First-principles data

Cs2KGa9 in I-4m2 was studied in r2SCAN, where its n-type DOS effective mass equals 0.50 m0, its effective density of states in the conduction band at 300 K equals 8.7e+18 per cm³, its energy offset of the second conduction band from the first equals 0.52 eV, its hole mass equals 0.23 m0, its mh* (DOS) equals 1.7 m0 and its effective valence band density of states (300 K) equals 5.6e+19 per cm³.

Within r2SCAN+rVV10, CdCN3H6Br3 in C2/c is found to have an n-type DOS effective mass of 0.47 m0, an effective density of states in the conduction band at 300 K of 8.1e+18 per cm³, an energy offset of the second conduction band from the first of 0.70 eV, a hole mass of 2.2 m0, a mh* (DOS) of 7.1 m0 and an effective valence band density of states (300 K) of 4.7e+20 per cm³.

PuRb₂I₂Cl₄ in C2/m, monoclinic was studied in r2SCAN+rVV10, where its n-type DOS effective mass equals 10 m0, its effective density of states in the conduction band at 300 K equals 8.2e+20 per cm³, its energy of the next same-spin conduction band above the lowest conduction band equals 0.24 eV, its hole mass equals 3.6 m0, its mh* (DOS) equals 4.3 m0 and its effective valence band density of states (300 K) equals 2.2e+20 per cm³.

Within r2SCAN+rVV10, AcKTe₂ in R-3m, rhombohedral is found to have an n-type DOS effective mass of 1.3 m0, an effective density of states in the conduction band at 300 K of 3.5e+19 per cm³, an energy offset of the second conduction band from the first of 1.85 eV, a hole mass of 1.0 m0, a mh* (DOS) of 1.6 m0 and an effective valence band density of states (300 K) of 5.2e+19 per cm³.

Within r2SCAN, ReTl₂KF₈ in P2/m, monoclinic is found to have an n-type DOS effective mass of 14 m0, an effective density of states in the conduction band at 300 K of 1.4e+21 per cm³, an energy of the next same-spin conduction band above the lowest conduction band of 0.83 eV, a mh* (DOS) of 21 m0, an effective valence band density of states (300 K) of 2.4e+21 per cm³ and an energy offset ΔE to the next same-spin valence band of 0.14 eV.

Within r2SCAN+U+rVV10, VPb₂Cl₆ in R-3, rhombohedral is found to have an n-type DOS effective mass of 0.56 m0, an effective density of states in the conduction band at 300 K of 1.1e+19 per cm³, an energy of the next same-spin conduction band above the lowest conduction band of 0.87 eV, a hole mass of 10 m0, a mh* (DOS) of 13 m0 and an effective valence band density of states (300 K) of 1.2e+21 per cm³.

C9H17NO4 in P21 was studied in r2SCAN+rVV10, where its n-type DOS effective mass equals 2.8 m0, its effective density of states in the conduction band at 300 K equals 1.2e+20 per cm³, its energy offset of the second conduction band from the first equals 0.17 eV, its hole mass equals 7.2 m0, its mh* (DOS) equals 5.8 m0 and its effective valence band density of states (300 K) equals 3.5e+20 per cm³.

Within r2SCAN+U, dirubidium uranium hexachloride (Rb₂UCl₆) in C2/m, monoclinic is found to have an n-type DOS effective mass of 5.9 m0, an effective density of states in the conduction band at 300 K of 3.6e+20 per cm³, an energy of the next same-spin conduction band above the lowest conduction band of 0.01 eV, an energy separation to the opposite-spin conduction band minimum of 0.92 eV, a hole mass of 25 m0 and a mh* (DOS) of 7.8 m0.

Within r2SCAN, PaErN₂Se in I4mm, tetragonal is found to have an n-type DOS effective mass of 1.5 m0, an effective density of states in the conduction band at 300 K of 4.6e+19 per cm³, an energy offset of the second conduction band from the first of 0.19 eV, a hole mass of 0.69 m0, a mh* (DOS) of 1.7 m0 and an effective valence band density of states (300 K) of 5.7e+19 per cm³.

CsRbK2Sb2O5 in Cm was studied in r2SCAN, where its n-type DOS effective mass equals 1.6 m0, its effective density of states in the conduction band at 300 K equals 5.2e+19 per cm³, its energy offset of the second conduction band from the first equals 0.15 eV, its hole mass equals 3.9 m0, its mh* (DOS) equals 5.2 m0 and its effective valence band density of states (300 K) equals 3e+20 per cm³.

Within r2SCAN+rVV10, Tl₅CmS₄ in C2/m, monoclinic is found to have an n-type DOS effective mass of 1.3 m0, an effective density of states in the conduction band at 300 K of 3.8e+19 per cm³, an energy of the next same-spin conduction band above the lowest conduction band of 0.81 eV, a hole mass of 0.44 m0, a mh* (DOS) of 0.50 m0 and an effective valence band density of states (300 K) of 8.9e+18 per cm³.

C₆H₁₆BrN in P2₁, monoclinic was studied in r2SCAN+rVV10, where its n-type DOS effective mass equals 0.95 m0, its effective density of states in the conduction band at 300 K equals 2.3e+19 per cm³, its energy offset of the second conduction band from the first equals 0.90 eV, its hole mass equals 12 m0, its mh* (DOS) equals 20 m0 and its effective valence band density of states (300 K) equals 2.2e+21 per cm³.

Within r2SCAN, LiCuUS4 in Imm2 is found to have an n-type DOS effective mass of 5.8 m0, an effective density of states in the conduction band at 300 K of 3.5e+20 per cm³, an energy of the next same-spin conduction band above the lowest conduction band of 0.09 eV, a hole mass of 1.5 m0, a mh* (DOS) of 1.9 m0 and an effective valence band density of states (300 K) of 6.4e+19 per cm³.

Within r2SCAN+rVV10, MnMg₃Te₄ in P-4m2, tetragonal is found to have an n-type DOS effective mass of 2.2 m0, an effective density of states in the conduction band at 300 K of 8e+19 per cm³, an energy of the next same-spin conduction band above the lowest conduction band of 0.10 eV, a hole mass of 2.0 m0, a mh* (DOS) of 4.0 m0 and an effective valence band density of states (300 K) of 2e+20 per cm³.

Rb3AgNi2F9 in C2/m was studied in r2SCAN+U, where its n-type DOS effective mass equals 1.7 m0, its effective density of states in the conduction band at 300 K equals 5.6e+19 per cm³, its energy of the next same-spin conduction band above the lowest conduction band equals 3.71 eV, its hole mass equals 2.2 m0, its mh* (DOS) equals 4.9 m0 and its effective valence band density of states (300 K) equals 2.7e+20 per cm³.

Cs2CrTiS4 in Fddd was studied in r2SCAN+rVV10, where its n-type DOS effective mass equals 1.3 m0, its effective density of states in the conduction band at 300 K equals 3.6e+19 per cm³, its energy of the next same-spin conduction band above the lowest conduction band equals 0.07 eV, its energy separation to the opposite-spin conduction band minimum equals 0.43 eV, its hole mass equals 6.2 m0 and its mh* (DOS) equals 8.5 m0.

HfMnK₂Se₄ in P2/m, monoclinic was studied in r2SCAN+rVV10, where its n-type DOS effective mass equals 1.4 m0, its effective density of states in the conduction band at 300 K equals 4.1e+19 per cm³, its energy of the next same-spin conduction band above the lowest conduction band equals 0.43 eV, its hole mass equals 1.5 m0, its mh* (DOS) equals 3.4 m0 and its effective valence band density of states (300 K) equals 1.6e+20 per cm³.

C14H14BrFO in P1 was studied in r2SCAN+rVV10, where its n-type DOS effective mass equals 7.9 m0, its effective density of states in the conduction band at 300 K equals 5.5e+20 per cm³, its energy offset of the second conduction band from the first equals 0.02 eV, its hole mass equals 8.1 m0, its mh* (DOS) equals 5.9 m0 and its effective valence band density of states (300 K) equals 3.6e+20 per cm³.

Within r2SCAN+U, BaNiCo2Cl8 in P-3 is found to have an n-type DOS effective mass of 12 m0, an effective density of states in the conduction band at 300 K of 1.1e+21 per cm³, an energy of the next same-spin conduction band above the lowest conduction band of 0.00 eV, an energy separation to the opposite-spin conduction band minimum of 0.14 eV, a hole mass of 6.0 m0 and a mh* (DOS) of 8.9 m0.

Within r2SCAN+rVV10, Ga₂CuSe₃Br in Cm, monoclinic is found to have an n-type DOS effective mass of 0.20 m0, an effective density of states in the conduction band at 300 K of 2.3e+18 per cm³, an energy offset of the second conduction band from the first of 0.44 eV, a hole mass of 0.78 m0, a mh* (DOS) of 2.3 m0 and an effective valence band density of states (300 K) of 8.8e+19 per cm³.

Within r2SCAN+U, CaIrO3-type diiron trioxide is found to have an n-type DOS effective mass of 2.2 m0, an effective density of states in the conduction band at 300 K of 8.4e+19 per cm³, an energy of the next same-spin conduction band above the lowest conduction band of 0.00 eV, an energy separation to the opposite-spin conduction band minimum of 0.04 eV, a hole mass of 1.0 m0 and a mh* (DOS) of 0.99 m0.

MgSnAs₂O₈ in C2/m, monoclinic was studied in r2SCAN, where its n-type DOS effective mass equals 0.40 m0, its effective density of states in the conduction band at 300 K equals 6.3e+18 per cm³, its energy offset of the second conduction band from the first equals 2.68 eV, its hole mass equals 2.4 m0, its mh* (DOS) equals 5.3 m0 and its effective valence band density of states (300 K) equals 3e+20 per cm³.

Within r2SCAN+rVV10, Cu₃KCs₂P₂ in R-3m, rhombohedral is found to have an n-type DOS effective mass of 1.2 m0, an effective density of states in the conduction band at 300 K of 3.2e+19 per cm³, an energy offset of the second conduction band from the first of 0.00 eV, a hole mass of 1.5 m0, a mh* (DOS) of 3.2 m0 and an effective valence band density of states (300 K) of 1.5e+20 per cm³.

Within r2SCAN+rVV10, CuBiSe₂ in Pnma, orthorhombic is found to have an n-type DOS effective mass of 1.3 m0, an effective density of states in the conduction band at 300 K of 3.8e+19 per cm³, an energy offset of the second conduction band from the first of 0.00 eV, a hole mass of 1.8 m0, a mh* (DOS) of 2.8 m0 and an effective valence band density of states (300 K) of 1.2e+20 per cm³.

Within r2SCAN, lanthanum gallium oxide (LaGaO₃) in Imma, orthorhombic is found to have an n-type DOS effective mass of 0.44 m0, an effective density of states in the conduction band at 300 K of 7.4e+18 per cm³, an energy offset of the second conduction band from the first of 0.47 eV, a hole mass of 1.7 m0, a mh* (DOS) of 4.2 m0 and an effective valence band density of states (300 K) of 2.2e+20 per cm³.

C₁₆H₁₂FeN₈ in C2/c, monoclinic was studied in r2SCAN+rVV10, where its n-type DOS effective mass equals 13 m0, its effective density of states in the conduction band at 300 K equals 1.2e+21 per cm³, its energy offset of the second conduction band from the first equals 0.00 eV, its hole mass equals 1.9 m0, its mh* (DOS) equals 6.0 m0 and its effective valence band density of states (300 K) equals 3.7e+20 per cm³.

Within r2SCAN+rVV10, Er₂NdTl₃S₆ in C2/m, monoclinic is found to have an n-type DOS effective mass of 2.8 m0, an effective density of states in the conduction band at 300 K of 1.2e+20 per cm³, an energy offset of the second conduction band from the first of 0.01 eV, a hole mass of 0.36 m0, a mh* (DOS) of 0.40 m0 and an effective valence band density of states (300 K) of 6.3e+18 per cm³.

MnMgRb₂Br₆ in R-3m, rhombohedral was studied in r2SCAN+U+rVV10, where its n-type DOS effective mass equals 0.54 m0, its effective density of states in the conduction band at 300 K equals 1e+19 per cm³, its energy of the next same-spin conduction band above the lowest conduction band equals 0.17 eV, its hole mass equals 2.1 m0, its mh* (DOS) equals 3.7 m0 and its effective valence band density of states (300 K) equals 1.8e+20 per cm³.

Within r2SCAN, GaScLi₂Cl₆ in R3, rhombohedral is found to have an n-type DOS effective mass of 13 m0, an effective density of states in the conduction band at 300 K of 1.2e+21 per cm³, an energy offset of the second conduction band from the first of 0.02 eV, a hole mass of 4.4 m0, a mh* (DOS) of 5.0 m0 and an effective valence band density of states (300 K) of 2.8e+20 per cm³.

Within r2SCAN, La2NCl3 in Ibam is found to have an n-type DOS effective mass of 2.1 m0, an effective density of states in the conduction band at 300 K of 7.8e+19 per cm³, an energy offset of the second conduction band from the first of 0.00 eV, a hole mass of 2.3 m0, a mh* (DOS) of 2.2 m0 and an effective valence band density of states (300 K) of 8e+19 per cm³.

ScAsO₄·H₂O in P-1, triclinic was studied in r2SCAN, where its n-type DOS effective mass equals 2.4 m0, its effective density of states in the conduction band at 300 K equals 9.4e+19 per cm³, its energy offset of the second conduction band from the first equals 0.31 eV, its hole mass equals 7.3 m0, its mh* (DOS) equals 12 m0 and its effective valence band density of states (300 K) equals 1e+21 per cm³.

Within r2SCAN+rVV10, InRbSb in C2/m, monoclinic is found to have an n-type DOS effective mass of 0.25 m0, an effective density of states in the conduction band at 300 K of 3.1e+18 per cm³, an energy offset of the second conduction band from the first of 1.07 eV, a hole mass of 0.31 m0, a mh* (DOS) of 0.73 m0 and an effective valence band density of states (300 K) of 1.6e+19 per cm³.